Simulation summary

Compound & Space group & Method & Average electron effective mass [mₑ] \\
\hline
InKCl2F2 & No. 123 & r2SCAN meta-GGA & 0.42 \\
ZnAgCsCl4 & No. 11 & r2SCAN+rVV10 & 0.43 \\
C26H18Cl6N2O2 & No. 2 & r2SCAN+rVV10 & 36.00 \\
Mg2B2O5 & P-1 & r2SCAN meta-GGA & 0.49 \\
Cr2NaRb3Br9 & No. 164 & r2SCAN+U+rVV10 & 0.55 \\
K2Pd(SeO4)2 & P-1 & r2SCAN meta-GGA & 6.20 \\
Zr4EuSr3O12 & No. 6 & r2SCAN meta-GGA & 0.83 \\
C12H17OP & P21 & r2SCAN+rVV10 & 7.30 \\
PdKF4 & No. 63 & r2SCAN meta-GGA & 1.20 \\
Cu2HgSiSe2S2 & Fmm2 & r2SCAN meta-GGA & 0.17 \\
C18H20N8NiO2 & No. 2 & r2SCAN+rVV10 & 4.90 \\
C6H8Cl2F3N3 & No. 63 & r2SCAN+rVV10 & 8.00 \\
pyrite-type CdS2 & - & r2SCAN meta-GGA & 0.64 \\
AuNaP2 & No. 15 & r2SCAN meta-GGA & 0.37 \\
MnRaO2Br & No. 63 & r2SCAN+U & 2.40 \\
AgAu2O4 & I41/a & r2SCAN meta-GGA & 4.20 \\
PdFr2Te2 & No. 71 & r2SCAN+rVV10 & 0.70 \\
AgTeAt & No. 12 & r2SCAN+rVV10 & 0.16 \\
HgAgCsS2 & No. 67 & r2SCAN+rVV10 & 0.38 \\
C5H6AgNO3 & P21 & r2SCAN+rVV10 & 2.90 \\
SiS2 & No. 33 & r2SCAN meta-GGA & 1.10 \\
SnIn2MnO6 & No. 148 & r2SCAN+U & 0.28 \\
Pt2ZnNa2O6 & No. 12 & r2SCAN meta-GGA & 1.80 \\
InCs2As & No. 38 & r2SCAN+rVV10 & 1.00 \\